DFT results

Task: estimate the PBE+U result for YMnTlO4 [P4/nmm].
Answer: max. atomic spin moment ms 3.070 μB

Q: What does LDA give for a sheet of SnSiTe?
A: The DOS within ~0.2 eV of EF is 0.422 states/eV per atom.

Task: estimate the PBEsol result for Ba₂MnVO₆ [Pmm2] (-3% (001) biaxial strain).
Answer: longest Mn bond length in the first coordination shell 2.062 Å and (001) out-of-plane strain 2.764 %

Q: What does PBEsol give for Pb₂ZrSnO₆ [P4mm]?
A: The lattice parameter a is 5.795 Å, the c-axis lattice parameter is 4.187 Å, the density ρ is 8.505 g/cc, the ⟨dNN⟩ is 2.138 Å, the smallest first-neighbour distance of zirconium is 1.984 Å and the longest Zr bond length in the first coordination shell is 2.203 Å.